* Cl-terminated α-cristobalite SiO2(101) (4.9 Cl/nm²), reaction Cl* + SiMe3(NMe2) → NMe2* + SiMe3Cl (SiMe3(NMe2) = (dimethylamino)trimethylsilane), 10 Pa gas pressure, 1.63 nm² cell: transition-state theory on rev-vdW-DF2//r²SCAN+rVV10 (remark: this method missed its lab check on sticking probabilities) activation energy for reaction out of the adsorbed state from the Arrhenius equation at 250 °C 1.67 eV, log10 of the rate constant from the adsorbed state in s⁻¹ at 250 °C -6.9, log kb (base 10, backward reaction, s⁻¹) at 250 °C -8.0, log10 γ (γ = reaction probability per collision) at 250 °C -20.8
* clean (111) surface of copper, reaction HfI4 → HfI3* + I* at a full inhibitor layer of 3-hexyne (bound by hexyne → C6H9* + ½ H2; 2.7 per nm²), 10 Pa gas pressure, 1.48 nm² cell: transition-state theory on optB88-vdW//r²SCAN+rVV10 (remark: not checked against measurements; the inhibitors move aside, over an unknown barrier; with estimated vibrations) activation energy for reaction out of the adsorbed state from the Arrhenius equation at 250 °C 0.33 eV, log10 of the rate constant from the adsorbed state in s⁻¹ at 250 °C 10.0, log kb (base 10, backward reaction, s⁻¹) at 250 °C 11.5, log10 of forward reaction events per site per second at 250 °C, disregarding the reverse reaction 3.9
* clean (110) surface of tungsten, reaction [C2H3O2]* + WCl5 → Cl* + [C2H3O2]WCl4* at a full inhibitor layer of acetic acid (bound by AcOH → C2H3O2* + ½ H2; 7.4 per nm²), less one molecule per cell,, 10 Pa gas pressure, 1.48 nm² cell: transition-state theory on r²SCAN+rVV10 (remark: not checked against measurements; a structure isn't fully relaxed; an upper limit; each molecule is taken to wait as the bound ion; from a constrained structure, not a true saddle; the adsorbed precursor is ionized, so this holds only at about one per cell; the true top may be higher; with estimated vibrations) activation energy for reaction out of the adsorbed state from the Arrhenius equation at 400 °C 2.21 eV, base-10 logarithm of the Arrhenius A factor for reaction from the adsorbed precursor state in s⁻¹ at 400 °C 12.6, log10 of the rate constant from the adsorbed state in s⁻¹ at 400 °C -4.0
* native oxide of Co metal (wurtzite CoO(0001) model, 5.7 bridging OH groups per nm²), reaction O-H* + Hf(NMe2)4 → O-Hf(NMe2)3* + HNMe2 (Hf(NMe2)4 = tetrakis(dimethylamido)hafnium) at a full inhibitor layer of acetylacetone (enol) (bound by Hacac + OH* → C5H7O2* + H2O; 2.8 per nm²), 10 Pa gas pressure, 1.40 nm² cell: transition-state theory on HSE06-D3(BJ)//r²SCAN+rVV10 (remark: not checked against measurements; from a constrained structure, not a true saddle; the true top may be higher; with estimated vibrations) activation energy for reaction out of the adsorbed state from the Arrhenius equation at 250 °C 1.75 eV, log10 of the rate constant from the adsorbed state in s⁻¹ at 250 °C -6.9, log kb (base 10, backward reaction, s⁻¹) at 250 °C 7.8, log10 γ (γ = reaction probability per collision) at 250 °C -20.4
* clean (110) surface of molybdenum, reaction Mo(C6H6)2 → C12H11Mo* + H* (by C-H scission) at a full inhibitor layer of acetylacetone (enol) (bound by Hacac → C5H7O2* + ½ H2; 3.3 per nm²), less one molecule per cell,, 10 Pa gas pressure, 1.54 nm² cell: transition-state theory on r²SCAN+rVV10 (remark: not checked against measurements; a spectator ligand has slipped on or left its metal; a structure isn't fully relaxed; from a constrained structure, not a true saddle; with estimated vibrations) activation energy for reaction out of the adsorbed state from the Arrhenius equation at 250 °C 2.07 eV, base-10 logarithm of the Arrhenius A factor for reaction from the adsorbed precursor state in s⁻¹ at 250 °C 11.8, log10 of the rate constant from the adsorbed state in s⁻¹ at 250 °C -8.2, log kb (base 10, backward reaction, s⁻¹) at 250 °C -1.5, log10 γ (γ = reaction probability per collision) at 250 °C -17.9
* H-capped silicon (100)-(2×1) surface, one H on each atom of the dimers, reaction [C4H9O3P]H* + MoCl5 → [C4H9O3P]MoCl4* + HCl at a full inhibitor layer of butylphosphonic acid (bound by BuPO3H2 + H* → PC4H10O3* + H2; 5.1 per nm²), less one molecule per cell,, 10 Pa gas pressure, 1.18 nm² cell: transition-state theory on rev-vdW-DF2//r²SCAN+rVV10 (remark: not checked against measurements; from a constrained structure, not a true saddle; the true top may be higher; with estimated vibrations) activation energy for reaction out of the adsorbed state from the Arrhenius equation at 400 °C 0.85 eV, log10 of the rate constant from the adsorbed state in s⁻¹ at 400 °C 6.4, log10 γ (γ = reaction probability per collision) at 400 °C -6.5
* bare TiN(100), reaction [C4H9S]* + Ru(PhEt)(Et-chd) → [C4H9S]Ru(PhEt)* + Et-chd (Ru(PhEt)(Et-chd) = (1-ethyl-1,4-cyclohexadiene)(ethylbenzene)ruthenium) at a full inhibitor layer of butanethiol (bound by BuSH → C4H9S* + ½ H2; 5.6 per nm²), less one molecule per cell,, 1.78 nm² cell, gas at 10 Pa: transition-state theory on r²SCAN+rVV10 (remark: not checked against measurements; from a constrained structure, not a true saddle; its electronic state is in doubt; the reference layer relaxed to a lower form; with estimated vibrations) activation energy for reaction out of the adsorbed state from the Arrhenius equation at 250 °C 4.19 eV, base-10 logarithm of the Arrhenius A factor for reaction from the adsorbed precursor state in s⁻¹ at 250 °C 13.9, log10 of the rate constant from the adsorbed state in s⁻¹ at 250 °C -26.4, log10 γ (γ = reaction probability per collision) at 250 °C -40.6
* NH2/NH3-terminated AlN(0001), with NH2 on 3/4 and NH3 on 1/4 of the topmost Al atoms, reaction N-H* + MoO2(acac)2 → N-MoO(OH)(acac)2* (MoO2(acac)2 = bis(acetylacetonato)dioxomolybdenum), 10 Pa gas pressure, 1.00 nm² cell: transition-state theory on ωB97M-V//r²SCAN+rVV10 (remark: r2SCAN+rVV10 missed its lab check on sticking probabilities; a higher saddle may lie on the way; crowded by its periodic images; other bonds change too; the polar slab has an unscreened field; with estimated vibrations) activation energy for reaction out of the adsorbed state from the Arrhenius equation at 250 °C 1.48 eV, log10 of the rate constant from the adsorbed state in s⁻¹ at 250 °C -3.2, log kb (base 10, backward reaction, s⁻¹) at 250 °C 2.6, log10 of forward reaction events per site per second at 250 °C, disregarding the reverse reaction -8.4
* amorphous HfO2 with 6.7 OH/nm², reaction Hf(NMe2)4 → HfC8H24N4(H)* (in which the surface's O-H bond parts, with what it took from the surface in brackets; Hf(NMe2)4 = tetrakis(dimethylamido)hafnium) at a full inhibitor layer of aniline (bound by aniline + OH* → C6H6N* + H2O; 4.2 per nm²), less one molecule per cell,, 10 Pa gas pressure, 1.19 nm² cell: transition-state theory on HSE06-D3(BJ)//r²SCAN+rVV10 (remark: not checked against measurements; from a constrained structure, not a true saddle; one patch of a glass that a learned potential made; with estimated vibrations) activation energy for reaction out of the adsorbed state from the Arrhenius equation at 250 °C 0.18 eV, log10 of the rate constant from the adsorbed state in s⁻¹ at 250 °C 8.1, log kb (base 10, backward reaction, s⁻¹) at 250 °C 12.4, log10 of forward reaction events per site per second at 250 °C, disregarding the reverse reaction 1.7
* amorphous Al2O3 with 7.2 OH per nm², reaction O-H* + Ru(EtCp)(dmpd) → O-Ru(EtCp)* + Hdmpd (Ru(EtCp)(dmpd) = (2,4-dimethylpentadienyl)(ethylcyclopentadienyl)ruthenium), 1.11 nm² cell, gas at 10 Pa: transition-state theory on r²SCAN+rVV10 (remark: this method missed its lab check on sticking probabilities; crowded by its periodic images; one patch of a glass that a learned potential made; the slab has a lower form) activation energy for reaction out of the adsorbed state from the Arrhenius equation at 250 °C 1.26 eV, base-10 logarithm of the Arrhenius A factor for reaction from the adsorbed precursor state in s⁻¹ at 250 °C 11.7, log10 of the rate constant from the adsorbed state in s⁻¹ at 250 °C -0.5, log kb (base 10, backward reaction, s⁻¹) at 250 °C 9.2, log10 γ (γ = reaction probability per collision) at 250 °C -7.9
* clean (0001) surface of ruthenium, reaction Hf(NMe2)4 → C8H23HfN4* + H* (by C-H scission; Hf(NMe2)4 = tetrakis(dimethylamido)hafnium) at a full inhibitor layer of C6H6 (bound by C6H6 → C6H6*; 2.5 per nm²), 10 Pa gas pressure, 1.57 nm² cell: transition-state theory on optB88-vdW//r²SCAN+rVV10 (remark: not checked against measurements; includes a rearrangement of the surface; the inhibitors move aside, over an unknown barrier; with estimated vibrations) activation energy for reaction out of the adsorbed state from the Arrhenius equation at 250 °C 1.33 eV, log10 of the rate constant from the adsorbed state in s⁻¹ at 250 °C -4.2, log kb (base 10, backward reaction, s⁻¹) at 250 °C 5.2, log10 γ (γ = reaction probability per collision) at 250 °C -15.2
* hydroxylated monoclinic ZrO2(-111), with 4.5 bridging OH per nm², carrying the product of MoCl5 → MoCl4* + Cl*, reaction MoCl4* + H2 → MoHCl3* + HCl, 10 Pa gas pressure, 1.33 nm² cell: transition-state theory on ωB97M-V//r²SCAN+rVV10 (remark: not checked against measurements; an unconfirmed saddle; the precursor's own reaction is doubtful; the reference surface relaxed to a lower form; with estimated vibrations) activation energy for reaction out of the adsorbed state from the Arrhenius equation at 250 °C 1.79 eV, log10 of the rate constant from the adsorbed state in s⁻¹ at 250 °C -4.8, log10 γ (γ = reaction probability per collision) at 250 °C -18.4
* bare Ir(111), reaction SiMe3(NMe2) → C5H14NSi* + H* (by C-H scission; SiMe3(NMe2) = (dimethylamino)trimethylsilane), 1.02 nm² cell, gas at 10 Pa: transition-state theory on r²SCAN+rVV10 (remark: this method missed its lab check on sticking probabilities) activation energy for reaction out of the adsorbed state from the Arrhenius equation at 250 °C 0.28 eV, base-10 logarithm of the Arrhenius A factor for reaction from the adsorbed precursor state in s⁻¹ at 250 °C 11.6, log10 of the rate constant from the adsorbed state in s⁻¹ at 250 °C 8.9, log kb (base 10, backward reaction, s⁻¹) at 250 °C 4.9, log10 γ (γ = reaction probability per collision) at 250 °C 0.0
* a-Si3N4 with 4.3 NH2/nm² and 4.3 NH/nm², reaction N-H* + Mo(NMe2)4 → N-Mo(NMe2)3* + HNMe2 (Mo(NMe2)4 = tetrakis(dimethylamido)molybdenum), 10 Pa gas pressure, 1.16 nm² cell: transition-state theory on ωB97M-V//r²SCAN+rVV10 (remark: r2SCAN+rVV10 missed its lab check on sticking probabilities; its edge-sharing tetrahedra may be unusually reactive; one patch of a glass that a learned potential made; the adsorbed and transition states count from slightly different forms of the surface; the slab has a lower form) activation energy for reaction out of the adsorbed state from the Arrhenius equation at 250 °C 0.70 eV, log10 of the rate constant from the adsorbed state in s⁻¹ at 250 °C 5.1
* Cu2O(100) with 5.6×10¹⁴ cm⁻² bridging OH (copper native oxide model), reaction O-H* + HfCl4 → O-HfCl3* + HCl at a full inhibitor layer of 3-hexyne (bound by hexyne + H* → C6H11*; 2.8 per nm²), less one molecule per cell,, 10 Pa gas pressure, 1.43 nm² cell: transition-state theory on rev-vdW-DF2//r²SCAN+rVV10 (remark: not checked against measurements; an unconfirmed saddle; other bonds change too; with estimated vibrations) activation energy for reaction out of the adsorbed state from the Arrhenius equation at 250 °C 0.12 eV, log10 of the rate constant from the adsorbed state in s⁻¹ at 250 °C 12.0, log kb (base 10, backward reaction, s⁻¹) at 250 °C 11.7, log10 γ (γ = reaction probability per collision) at 250 °C 0.0
* amorphous TiO2 with 4.1 OH/nm², reaction C5H13O3Si* + H2O → C5H14O3Si + OH* at a full inhibitor layer of trimethoxy(propyl)silane (bound by Si(nPr)(OMe)3 + H* → SiC5H13O2* + CH4O; 2.0 per nm²), 10 Pa gas pressure, 1.46 nm² cell: transition-state theory on HSE06-D3(BJ)//r²SCAN+rVV10 (remark: r2SCAN+rVV10 missed its lab check on layers' densities and losses; one patch of a glass that a learned potential made; the reference surface relaxed to a lower form; with estimated vibrations) activation energy for reaction out of the adsorbed state from the Arrhenius equation at 250 °C 1.25 eV, log10 of the rate constant from the adsorbed state in s⁻¹ at 250 °C 0.7, log kb (base 10, backward reaction, s⁻¹) at 250 °C 10.7, Arrhenius activation energy for desorption of the gaseous product at 250 °C 1.14 eV, 250 °C desorption rate constant of the gaseous product, as log10(k/s⁻¹) 8.5, log10 γ (γ = reaction probability per collision) at 250 °C -11.2
* bare C54-TiSi2(001), reaction [C4H9S]* + MoO2Cl2 → Cl* + [C4H9S]MoO2Cl at a full inhibitor layer of butanethiol (bound by BuSH → C4H9S* + H*; 5.1 per nm²), 1.57 nm² cell, gas at 10 Pa: transition-state theory on rev-vdW-DF2//r²SCAN+rVV10 (remark: not checked against measurements; from a constrained structure, not a true saddle; the slab has a lower form; the true top may be higher; with estimated vibrations) activation energy for reaction out of the adsorbed state from the Arrhenius equation at 400 °C 1.11 eV, log10 of the rate constant from the adsorbed state in s⁻¹ at 400 °C 2.1, log10 γ (γ = reaction probability per collision) at 400 °C -11.1
* clean (100) surface of Si0.5Ge0.5 with p(2×2) ordering of buckled dimers, reaction SiH2Cl2 → SiH2Cl* + Cl*, 10 Pa gas pressure, 1.22 nm² cell: transition-state theory on r²SCAN+rVV10 (remark: this method missed its lab check on sticking probabilities; a lower path may exist; a lower, reacted state exists; one random arrangement of the alloy) activation energy for reaction out of the adsorbed state from the Arrhenius equation at 250 °C 0.16 eV, base-10 logarithm of the Arrhenius A factor for reaction from the adsorbed precursor state in s⁻¹ at 250 °C 11.6, log10 of the rate constant from the adsorbed state in s⁻¹ at 250 °C 10.1, log kb (base 10, backward reaction, s⁻¹) at 250 °C -3.0, log10 of forward reaction events per site per second at 250 °C, disregarding the reverse reaction 2.1
* amorphous WO3 with 4.1 OH per nm² (a model of tungsten's native oxide), reaction O-H* + MoO2Cl2 → O-MoO2Cl* + HCl at a full inhibitor layer of ethanol (bound by EtOH + OH* → C2H5O* + H2O; 3.4 per nm²), less one molecule per cell,, 1.46 nm² cell, gas at 10 Pa: transition-state theory on optB88-vdW//r²SCAN+rVV10 (remark: not checked against measurements; from a constrained structure, not a true saddle; one patch of a glass that a learned potential made; with estimated vibrations) activation energy for reaction out of the adsorbed state from the Arrhenius equation at 400 °C 0.66 eV, log10 of the rate constant from the adsorbed state in s⁻¹ at 400 °C 8.3, log kb (base 10, backward reaction, s⁻¹) at 400 °C 9.3, log10 γ (γ = reaction probability per collision) at 400 °C -4.1